Calculated properties

- Cu$_{2}$InAlSeS$_{3}$ (P1, No. 1), n-type carriers: HSE06 + SOC 300 K Seebeck coefficient when doped to 1e+18 carriers per cubic centimeter -289 μV K⁻¹, 300 K Seebeck coefficient when doped to 1e+19 carriers per cubic centimeter -118 μV K⁻¹, 300 K Seebeck coefficient when doped to 1e+20 carriers per cubic centimeter -32 μV K⁻¹
- YAG (Y$_{3}$Al$_{5}$O$_{12}$) (Ia$\bar{3}$d, No. 230), n-type carriers: HSE06 300 K Seebeck coefficient when doped to 1e+18 carriers per cubic centimeter -496 μV K⁻¹, 300 K Seebeck coefficient when doped to 1e+19 carriers per cubic centimeter -300 μV K⁻¹, 300 K Seebeck coefficient when doped to 1e+20 carriers per cubic centimeter -127 μV K⁻¹, 300 K Seebeck coefficient when doped to 1e+21 carriers per cubic centimeter -28 μV K⁻¹
- PtGeSe$_{3}$ (C2/m, No. 12), n-type carriers: HSE06 + SOC 300 K Seebeck coefficient when doped to 1e+18 carriers per cubic centimeter -371 μV K⁻¹, 300 K Seebeck coefficient when doped to 1e+19 carriers per cubic centimeter -182 μV K⁻¹, 300 K Seebeck coefficient when doped to 1e+20 carriers per cubic centimeter -50 μV K⁻¹, 300 K Seebeck coefficient when doped to 1e+21 carriers per cubic centimeter -45 μV K⁻¹
- Zr$_{2}$O(PO$_{4}$)$_{2}$ (Cmce, No. 64), hole transport: HSE06 + SOC 300 K Seebeck coefficient when doped to 1e+18 carriers per cubic centimeter 684 μV K⁻¹, 300 K Seebeck coefficient when doped to 1e+19 carriers per cubic centimeter 486 μV K⁻¹, 300 K Seebeck coefficient when doped to 1e+20 carriers per cubic centimeter 290 μV K⁻¹, 300 K Seebeck coefficient when doped to 1e+21 carriers per cubic centimeter 117 μV K⁻¹
- Ba$_{2}$SrUO$_{6}$ (P2$_{1}$/c, No. 14), hole transport: r2SCAN + SOC 300 K Seebeck coefficient when doped to 1e+18 carriers per cubic centimeter 723 μV K⁻¹, 300 K Seebeck coefficient when doped to 1e+19 carriers per cubic centimeter 525 μV K⁻¹, 300 K Seebeck coefficient when doped to 1e+20 carriers per cubic centimeter 332 μV K⁻¹, 300 K Seebeck coefficient when doped to 1e+21 carriers per cubic centimeter 160 μV K⁻¹
- rock-salt CaTe (Fm-3m), holes: r2SCAN + SOC 300 K Seebeck coefficient when doped to 1e+18 carriers per cubic centimeter 446 μV K⁻¹, 300 K Seebeck coefficient when doped to 1e+19 carriers per cubic centimeter 253 μV K⁻¹, 300 K Seebeck coefficient when doped to 1e+20 carriers per cubic centimeter 93 μV K⁻¹, 300 K Seebeck coefficient when doped to 1e+21 carriers per cubic centimeter 24 μV K⁻¹
- Y$_{3}$AsO$_{7}$ (Cmcm, No. 63), hole transport: HSE06 + SOC 300 K Seebeck coefficient when doped to 1e+18 carriers per cubic centimeter 560 μV K⁻¹, 300 K Seebeck coefficient when doped to 1e+19 carriers per cubic centimeter 363 μV K⁻¹, 300 K Seebeck coefficient when doped to 1e+20 carriers per cubic centimeter 177 μV K⁻¹, 300 K Seebeck coefficient when doped to 1e+21 carriers per cubic centimeter 55 μV K⁻¹
- LaCoAl$_{4}$ (Pmma, No. 51), n-type carriers: HSE06 + SOC 300 K Seebeck coefficient when doped to 1e+18 carriers per cubic centimeter -11 μV K⁻¹, 300 K Seebeck coefficient when doped to 1e+19 carriers per cubic centimeter -11 μV K⁻¹, 300 K Seebeck coefficient when doped to 1e+20 carriers per cubic centimeter -15 μV K⁻¹, 300 K Seebeck coefficient when doped to 1e+21 carriers per cubic centimeter -30 μV K⁻¹
- NdSb (Fm-3m), electrons: r2SCAN + SOC (remark: The undoped crystal's own electrons and holes change the coefficient by 10 μV/K or more up to 10²⁰ per cm³ at 300 K, up to 10²¹ at 600 K and up to 10²¹ at 900 K, and the second set's often at heavier doping and lower temperature too. Those values hang on the overlap, and on giving electrons and holes the same relaxation time. r2SCAN can close a real gap. In the DFT code and without spin-orbit coupling, HSE06 gives these bands no gap) 300 K Seebeck coefficient when doped to 1e+18 carriers per cubic centimeter -8 μV K⁻¹, 300 K Seebeck coefficient when doped to 1e+19 carriers per cubic centimeter -8 μV K⁻¹, 300 K Seebeck coefficient when doped to 1e+20 carriers per cubic centimeter -9 μV K⁻¹, 300 K Seebeck coefficient when doped to 1e+21 carriers per cubic centimeter -11 μV K⁻¹
- Ge$_{2}$As$_{2}$Se$_{5}$ (P$\bar{3}$m1, No. 164), n-type carriers: r2SCAN + SOC (remark: The undoped crystal's own electrons and holes change the coefficient by 10 μV/K or more up to 10¹⁸ per cm³ at 600 K and up to 10¹⁹ at 900 K, and the second set's often at heavier doping and lower temperature too. Those values hang on the gap, and on giving electrons and holes the same relaxation time. r2SCAN usually makes a gap too narrow. HSE06 gives these bands a gap of 0.70 eV) 300 K Seebeck coefficient when doped to 1e+18 carriers per cubic centimeter -494 μV K⁻¹, 300 K Seebeck coefficient when doped to 1e+19 carriers per cubic centimeter -299 μV K⁻¹, 300 K Seebeck coefficient when doped to 1e+20 carriers per cubic centimeter -119 μV K⁻¹, 300 K Seebeck coefficient when doped to 1e+21 carriers per cubic centimeter -55 μV K⁻¹
- CaTa$_{2}$O$_{6}$ (Pnma, No. 62), n-type carriers: HSE06 + SOC 300 K Seebeck coefficient when doped to 1e+18 carriers per cubic centimeter -586 μV K⁻¹, 300 K Seebeck coefficient when doped to 1e+19 carriers per cubic centimeter -389 μV K⁻¹, 300 K Seebeck coefficient when doped to 1e+20 carriers per cubic centimeter -201 μV K⁻¹, 300 K Seebeck coefficient when doped to 1e+21 carriers per cubic centimeter -72 μV K⁻¹
- ZnBeSe2 (Pna21), electrons: r2SCAN + SOC 300 K Seebeck coefficient when doped to 1e+18 carriers per cubic centimeter -304 μV K⁻¹, 300 K Seebeck coefficient when doped to 1e+19 carriers per cubic centimeter -147 μV K⁻¹, 300 K Seebeck coefficient when doped to 1e+20 carriers per cubic centimeter -129 μV K⁻¹, 300 K Seebeck coefficient when doped to 1e+21 carriers per cubic centimeter -56 μV K⁻¹
- YMgCuP2 (P3m1), electrons: HSE06 + SOC 300 K Seebeck coefficient when doped to 1e+18 carriers per cubic centimeter -519 μV K⁻¹, 300 K Seebeck coefficient when doped to 1e+19 carriers per cubic centimeter -322 μV K⁻¹, 300 K Seebeck coefficient when doped to 1e+20 carriers per cubic centimeter -143 μV K⁻¹, 300 K Seebeck coefficient when doped to 1e+21 carriers per cubic centimeter -50 μV K⁻¹
- Ca$_{3}$Lu$_{4}$O$_{9}$ (R3, No. 146), hole transport: r2SCAN + SOC (remark: The holes are so heavy that they may hop rather than move in bands, which the calculation assumes) 300 K Seebeck coefficient when doped to 1e+18 carriers per cubic centimeter 688 μV K⁻¹, 300 K Seebeck coefficient when doped to 1e+19 carriers per cubic centimeter 490 μV K⁻¹, 300 K Seebeck coefficient when doped to 1e+20 carriers per cubic centimeter 296 μV K⁻¹, 300 K Seebeck coefficient when doped to 1e+21 carriers per cubic centimeter 127 μV K⁻¹
- Sn$_{5}$O$_{2}$(PO$_{4}$)$_{2}$ (P$\bar{1}$, No. 2), n-type carriers: HSE06 + SOC 300 K Seebeck coefficient when doped to 1e+18 carriers per cubic centimeter -502 μV K⁻¹, 300 K Seebeck coefficient when doped to 1e+19 carriers per cubic centimeter -304 μV K⁻¹, 300 K Seebeck coefficient when doped to 1e+20 carriers per cubic centimeter -112 μV K⁻¹, 300 K Seebeck coefficient when doped to 1e+21 carriers per cubic centimeter -23 μV K⁻¹
- L12 ScAl$_{3}$, n-type carriers: r2SCAN + SOC (remark: The undoped crystal's own electrons and holes change the coefficient by 10 μV/K or more up to 10²⁰ per cm³ at 300 K, up to 10²¹ at 600 K and up to 10²¹ at 900 K, and the second set's often at heavier doping and lower temperature too. Those values, of which some even have their sign reversed, hang on the overlap, and on giving electrons and holes the same relaxation time. r2SCAN can close a real gap. HSE06 gives these bands no gap) 300 K Seebeck coefficient when doped to 1e+18 carriers per cubic centimeter 1 μV K⁻¹, 300 K Seebeck coefficient when doped to 1e+19 carriers per cubic centimeter 1 μV K⁻¹, 300 K Seebeck coefficient when doped to 1e+20 carriers per cubic centimeter 1 μV K⁻¹, 300 K Seebeck coefficient when doped to 1e+21 carriers per cubic centimeter 1 μV K⁻¹
- Mg$_{2}$SiO$_{4}$ (P$\bar{3}$m1, No. 164), hole transport: r2SCAN + SOC 300 K Seebeck coefficient when doped to 1e+18 carriers per cubic centimeter 669 μV K⁻¹, 300 K Seebeck coefficient when doped to 1e+19 carriers per cubic centimeter 471 μV K⁻¹, 300 K Seebeck coefficient when doped to 1e+20 carriers per cubic centimeter 277 μV K⁻¹, 300 K Seebeck coefficient when doped to 1e+21 carriers per cubic centimeter 111 μV K⁻¹
- Li2CrO4 (R-3), holes: r2SCAN + SOC (remark: The holes are so heavy that they may hop rather than move in bands, which the calculation assumes) 300 K Seebeck coefficient when doped to 1e+18 carriers per cubic centimeter 768 μV K⁻¹, 300 K Seebeck coefficient when doped to 1e+19 carriers per cubic centimeter 570 μV K⁻¹, 300 K Seebeck coefficient when doped to 1e+20 carriers per cubic centimeter 372 μV K⁻¹, 300 K Seebeck coefficient when doped to 1e+21 carriers per cubic centimeter 181 μV K⁻¹
- TiS5 (Cmcm), holes: r2SCAN + SOC (remark: The undoped crystal's own electrons and holes change the coefficient by 10 μV/K or more up to 10¹⁹ per cm³ at 300 K, up to 10¹⁹ at 600 K and up to 10²⁰ at 900 K, and the second set's often at heavier doping and lower temperature too. Those values, of which some even have their sign reversed, hang on the gap, and on giving electrons and holes the same relaxation time. r2SCAN usually makes a gap too narrow. HSE06 gives these bands a gap of 0.06 eV) 300 K Seebeck coefficient when doped to 1e+18 carriers per cubic centimeter 19 μV K⁻¹, 300 K Seebeck coefficient when doped to 1e+19 carriers per cubic centimeter 115 μV K⁻¹, 300 K Seebeck coefficient when doped to 1e+20 carriers per cubic centimeter 40 μV K⁻¹
- Sn(PF$_{6}$)F (P1, No. 1), hole transport: r2SCAN + SOC (remark: The holes are so heavy that they may hop rather than move in bands, which the calculation assumes) 300 K Seebeck coefficient when doped to 1e+18 carriers per cubic centimeter 712 μV K⁻¹, 300 K Seebeck coefficient when doped to 1e+19 carriers per cubic centimeter 513 μV K⁻¹, 300 K Seebeck coefficient when doped to 1e+20 carriers per cubic centimeter 316 μV K⁻¹, 300 K Seebeck coefficient when doped to 1e+21 carriers per cubic centimeter 122 μV K⁻¹
- DyAuGe (P6$_{3}$mc, No. 186), hole transport: HSE06 300 K Seebeck coefficient when doped to 1e+18 carriers per cubic centimeter -24 μV K⁻¹, 300 K Seebeck coefficient when doped to 1e+19 carriers per cubic centimeter -23 μV K⁻¹, 300 K Seebeck coefficient when doped to 1e+20 carriers per cubic centimeter -8 μV K⁻¹
- SrMgH$_{4}$ (Cmc2$_{1}$, No. 36), hole transport: r2SCAN + SOC 300 K Seebeck coefficient when doped to 1e+18 carriers per cubic centimeter 476 μV K⁻¹, 300 K Seebeck coefficient when doped to 1e+19 carriers per cubic centimeter 281 μV K⁻¹, 300 K Seebeck coefficient when doped to 1e+20 carriers per cubic centimeter 113 μV K⁻¹, 300 K Seebeck coefficient when doped to 1e+21 carriers per cubic centimeter 56 μV K⁻¹
- SrLaMgNbO$_{6}$ (I$\bar{4}$, No. 82), hole transport: r2SCAN + SOC 300 K Seebeck coefficient when doped to 1e+18 carriers per cubic centimeter 717 μV K⁻¹, 300 K Seebeck coefficient when doped to 1e+19 carriers per cubic centimeter 519 μV K⁻¹, 300 K Seebeck coefficient when doped to 1e+20 carriers per cubic centimeter 326 μV K⁻¹, 300 K Seebeck coefficient when doped to 1e+21 carriers per cubic centimeter 160 μV K⁻¹
- AlGeO3 (P-31m), holes: r2SCAN + SOC 300 K Seebeck coefficient when doped to 1e+18 carriers per cubic centimeter 495 μV K⁻¹, 300 K Seebeck coefficient when doped to 1e+19 carriers per cubic centimeter 300 μV K⁻¹, 300 K Seebeck coefficient when doped to 1e+20 carriers per cubic centimeter 129 μV K⁻¹, 300 K Seebeck coefficient when doped to 1e+21 carriers per cubic centimeter 63 μV K⁻¹
- Ba$_{2}$GeO$_{2}$S$_{2}$ (P2$_{1}$/m, No. 11), hole transport: r2SCAN + SOC 300 K Seebeck coefficient when doped to 1e+18 carriers per cubic centimeter 632 μV K⁻¹, 300 K Seebeck coefficient when doped to 1e+19 carriers per cubic centimeter 434 μV K⁻¹, 300 K Seebeck coefficient when doped to 1e+20 carriers per cubic centimeter 237 μV K⁻¹, 300 K Seebeck coefficient when doped to 1e+21 carriers per cubic centimeter 53 μV K⁻¹
- Ba$_{2}$Sb$_{2}$O$_{2}$Se$_{3}$ (C2/m, No. 12), hole transport: HSE06 + SOC 300 K Seebeck coefficient when doped to 1e+18 carriers per cubic centimeter 473 μV K⁻¹, 300 K Seebeck coefficient when doped to 1e+19 carriers per cubic centimeter 282 μV K⁻¹, 300 K Seebeck coefficient when doped to 1e+20 carriers per cubic centimeter 128 μV K⁻¹, 300 K Seebeck coefficient when doped to 1e+21 carriers per cubic centimeter 39 μV K⁻¹
- LaZr$_{2}$F$_{11}$ (Ibam, No. 72), hole transport: HSE06 + SOC (remark: The holes are so heavy that they may hop rather than move in bands, which the calculation assumes) 300 K Seebeck coefficient when doped to 1e+18 carriers per cubic centimeter 732 μV K⁻¹, 300 K Seebeck coefficient when doped to 1e+19 carriers per cubic centimeter 534 μV K⁻¹, 300 K Seebeck coefficient when doped to 1e+20 carriers per cubic centimeter 336 μV K⁻¹, 300 K Seebeck coefficient when doped to 1e+21 carriers per cubic centimeter 147 μV K⁻¹
- Sr$_{4}$SbPO (I4mm, No. 107), n-type carriers: r2SCAN + SOC 300 K Seebeck coefficient when doped to 1e+18 carriers per cubic centimeter -356 μV K⁻¹, 300 K Seebeck coefficient when doped to 1e+19 carriers per cubic centimeter -171 μV K⁻¹, 300 K Seebeck coefficient when doped to 1e+20 carriers per cubic centimeter -52 μV K⁻¹
- As$_{2}$SeS$_{2}$ (R$\bar{3}$m, No. 166), hole transport: HSE06 + SOC 300 K Seebeck coefficient when doped to 1e+18 carriers per cubic centimeter 604 μV K⁻¹, 300 K Seebeck coefficient when doped to 1e+19 carriers per cubic centimeter 407 μV K⁻¹, 300 K Seebeck coefficient when doped to 1e+20 carriers per cubic centimeter 217 μV K⁻¹, 300 K Seebeck coefficient when doped to 1e+21 carriers per cubic centimeter 83 μV K⁻¹
- Ag2SiP2 (I-42d), holes: HSE06 + SOC 300 K Seebeck coefficient when doped to 1e+18 carriers per cubic centimeter 331 μV K⁻¹, 300 K Seebeck coefficient when doped to 1e+19 carriers per cubic centimeter 151 μV K⁻¹, 300 K Seebeck coefficient when doped to 1e+20 carriers per cubic centimeter 45 μV K⁻¹
- PdF$_{4}$ (Fdd2, No. 43), n-type carriers: r2SCAN + SOC (remark: The undoped crystal's own electrons and holes change the coefficient by 10 μV/K or more up to 10¹⁹ per cm³ at 900 K, and the second set's often at heavier doping and lower temperature too. Those values hang on the gap, and on giving electrons and holes the same relaxation time. r2SCAN usually makes a gap too narrow. HSE06 gives these bands a gap of 2.97 eV; The electrons are so heavy that they may hop rather than move in bands, which the calculation assumes) 300 K Seebeck coefficient when doped to 1e+18 carriers per cubic centimeter -805 μV K⁻¹, 300 K Seebeck coefficient when doped to 1e+19 carriers per cubic centimeter -606 μV K⁻¹, 300 K Seebeck coefficient when doped to 1e+20 carriers per cubic centimeter -408 μV K⁻¹, 300 K Seebeck coefficient when doped to 1e+21 carriers per cubic centimeter -213 μV K⁻¹
- Ba$_{3}$WO$_{6}$ (P$\bar{1}$, No. 2), n-type carriers: HSE06 + SOC 300 K Seebeck coefficient when doped to 1e+18 carriers per cubic centimeter -552 μV K⁻¹, 300 K Seebeck coefficient when doped to 1e+19 carriers per cubic centimeter -356 μV K⁻¹, 300 K Seebeck coefficient when doped to 1e+20 carriers per cubic centimeter -175 μV K⁻¹, 300 K Seebeck coefficient when doped to 1e+21 carriers per cubic centimeter -55 μV K⁻¹